DFT results

With r2SCAN+rVV10, we obtain for NaLiY$_2$Te$_4$ (P2/m) a per-atom electron population of the occupied Y(4d) states of 1.8, a per-atom electron population of the occupied Te(5s) states of 1.7, a normalized first moment of the occupied Te 5s projected density of states about the VBM of -10.32 eV, a per-atom electron population of the occupied Te(5p) states of 4.8 and a normalized first moment of the occupied Te 5p projected density of states about the VBM of -1.90 eV. Calculations on Cs$_2$TlAcCl$_6$ (P2$_1$/c) with r2SCAN+rVV10 yield a per-atom electron population of the occupied Ac(5f) states of 0.4, a normalized first moment of the occupied Ac 5f projected density of states about the VBM of -1.42 eV, a per-atom electron population of the occupied Cl(3p) states of 5.5 and a normalized first moment of the occupied Cl 3p projected density of states about the VBM of -1.57 eV. With r2SCAN+rVV10, we obtain for Rb$_4$LiI$_5$ (R-3m) a per-atom electron population of the occupied Rb(4p) states of 6.0, a normalized first moment of the occupied Rb 4p projected density of states about the VBM of -9.56 eV, a per-atom electron population of the occupied I(5p) states of 5.7 and a normalized first moment of the occupied I 5p projected density of states about the VBM of -0.69 eV. With r2SCAN+rVV10, we obtain for beta-HfNBr a per-atom electron population of the occupied Hf(5d) states of 2.0, a normalized first moment of the occupied Hf 5d projected density of states about the VBM of -3.42 eV, a per-atom electron population of the occupied N(2p) states of 4.2, a normalized first moment of the occupied N 2p projected density of states about the VBM of -2.85 eV, a per-atom electron population of the occupied Br(4p) states of 5.3 and a normalized first moment of the occupied Br 4p projected density of states about the VBM of -2.66 eV. With r²SCAN, we obtain for Pr$_2$MgNi$_2$ (P4/mbm) a per-atom electron population of the occupied Pr(5d) states of 2.6, an occupied Pr 5d band centre relative to E$_F$ of -1.92 eV, a per-atom electron population of the occupied Ni(3d) states of 8.9 and an occupied Ni 3d band centre relative to E$_F$ of -1.66 eV. With r²SCAN, we obtain for RaLaMgRuO6 (I-4) a per-atom electron population of the occupied La(5d) states of 1.1, a normalized first moment of the occupied La 5d projected density of states about the VBM of -3.11 eV, a per-atom electron population of the occupied La(4f) states of 0.2, a normalized first moment of the occupied La 4f projected density of states about the VBM of -2.24 eV, a per-atom electron population of the occupied Ru(4d) states of 5.6 and a normalized first moment of the occupied Ru 4d projected density of states about the VBM of -4.11 eV. With r2SCAN+rVV10, we obtain for CsKAl$_2$Cl$_8$ (R-3) a per-atom electron population of the occupied Cs(5p) states of 6.0, a normalized first moment of the occupied Cs 5p projected density of states about the VBM of -5.42 eV, a per-atom electron population of the occupied K(3p) states of 6.0, a normalized first moment of the occupied K 3p projected density of states about the VBM of -10.90 eV, a per-atom electron population of the occupied Al(3p) states of 1.5 and a per-atom electron population of the occupied Cl(3p) states of 5.5. Calculations on La$_3$SnGe (Fmmm) with r²SCAN yield a per-atom electron population of the occupied Sn(5p) states of 2.8, an occupied Sn 5p band centre relative to E$_F$ of -2.12 eV, a per-atom electron population of the occupied Ge(4s) states of 1.3, an occupied Ge 4s band centre relative to E$_F$ of -8.02 eV, a per-atom electron population of the occupied Ge(4p) states of 2.9 and an occupied Ge 4p band centre relative to E$_F$ of -1.87 eV.